Simulation summary

Crystal	Space group	Theory	Reflectance (450 nm) [%]	Reflectance (550 nm) [%]	Reflectance (633 nm) [%]	Reflectance (650 nm) [%]
SrTiIr2Al	I-4m2	r²SCAN	52	44	52	51
PuRu2	Fd-3m	r²SCAN	61	66	65	65
Zr6GeP2	P-62m	r²SCAN	39	64	64	64
FeCoIr2Be2Si2	P-4m2	r²SCAN	43	45	46	46
CaAuCd	Pnma	r²SCAN	64	65	56	57
Zr10Ga6C	P-31m	r²SCAN	44	47	52	52
Ni3C	Pnma	r²SCAN	49	54	60	61
Zr3Cu2Zn9	Immm	r²SCAN	47	50	53	54
TiCoIrGe	I-4m2	r²SCAN	55	55	56	56
CaPdPtIn	F-43m	r²SCAN	44	61	72	73
CsTlPbBi2	I-4m2	r2SCAN+rVV10	51	48	44	43
YScIn	P63/mmc	r²SCAN	42	47	51	52
Sc2Mg2Ni3	R-3m	r²SCAN	43	52	58	60
Pr2Ni2In	P4/mbm	r²SCAN	55	59	56	56
MgAg8Ga6	R-3	r²SCAN	75	77	79	79
Sc2Mg3Pd4	P-3m1	r²SCAN	39	47	54	57
Y3Pt4Zn2	C2/m	r²SCAN	48	49	53	54
YAgAu	Cmcm	r²SCAN	49	51	53	53
HfAu4Al2	R-3m	r²SCAN	49	52	63	66
Nb4SnC2P	P-6m2	r²SCAN	48	51	50	51
Rh4InGa3	I4/mmm	r²SCAN	48	46	47	48
La2Co2SnGeC	Cm	r²SCAN	44	45	48	48
Ti2Ta2Ir	I4/mmm	r²SCAN	50	56	62	64
Pd8SnAs2	C2/m	r²SCAN	47	55	55	56
Sc3Cu2In	P4/mmm	r²SCAN	41	45	47	47
PtAl3	P21/m	r²SCAN	59	57	61	61
Ba2SnGe2	Cmmm	r²SCAN	40	41	39	39
Sr6Si2ON	Fm-3m	r2SCAN+rVV10	31	28	24	23
La2Cu3Ga	Fmmm	r²SCAN	44	55	71	73
Ca2Ag5	Ibam	r²SCAN	64	76	79	79
Sc2Rh3Si	R-3m	r²SCAN	57	61	61	61
YMgIn	P63/mmc	r²SCAN	42	44	48	49